formula	symmetry	functional	remark	average electron effective mass [m₀]
PbHfO3 (lead hafnate)	P4mm	optB86b-vdW	-	0.31
InGa2AlSb4	P-42m	HSEsol	doubtful	0.06
Rb3Na3Cd6AsP5	P31m	PBEsol	doubtful: the gap is so narrow that the bands may be inverted	0.04
Cd2Mg3S3Se2	Imm2	BEEF-vdW	-	0.20